Compound, Functional, Remark, Thermochemical threshold at 0 K [eV]
Cl⁻ production by DEA to gas-phase PCl₂Br with PClBr as the neutral fragment, B2GP-PLYP-D3(BJ)//ωB97X-D3(BJ), not checked against measurements, -0.36
gas-phase dissociative electron attachment e⁻ + GeMe(NMe2) → GeMe⁻ + NMe2, CCSD(T)//ωB97X-D3(BJ), not checked against measurements, 2.57
gas-phase ion-pair formation e⁻ + LaCl2(SMe) → LaCl2⁺ + SMe⁻ + e⁻, r2SCAN-D4//ωB97X-D3(BJ), not checked against measurements, 7.85
electron-attachment-induced fragmentation of vapor-phase MoSCl₂ into MoCl₂⁻ and neutral S, ωB97M-V//ωB97X-D3(BJ), not checked against measurements, 2.06
the gas-phase dissociative ionization e⁻ + CoI2 → CoI + I⁺ + 2 e⁻, ωB97M-V//ωB97X-D3(BJ), "not checked against measurements; includes a large, rough spin-orbit shift", 13.07
gas-phase dissociative electron attachment e⁻ + ZrEt4 → ZrEt3 + C2H5⁻, PBE0-D3(BJ)//ωB97X-D3(BJ), not checked against measurements, 3.22
gas-phase EI fragmentation pathway Co(SiH₃)(CO)₃ + e⁻ → [Co(CO)₃]⁺ + SiH₃ + 2e⁻, r2SCAN-D4//ωB97X-D3(BJ), not checked against measurements; the double hybrid and the other functionals disagree, 10.12
the gas-phase dissociative ionization e⁻ + TaCl4 → TaCl3⁺ + Cl + 2 e⁻, r2SCAN-D4//ωB97X-D3(BJ), not checked against measurements, 11.92